{"formula": "N at the Σ5 (310)[001] symmetric tilt grain boundary in bcc Mo", "case": "one solute atom per 0.78 nm²", "xc": "RPBE", "remark": "the same calculation in r2SCAN missed its lab check", "E_seg at the most stable segregation site, relative to an interstitial site in bulk Mo (negative if bound) [eV]": -1.70}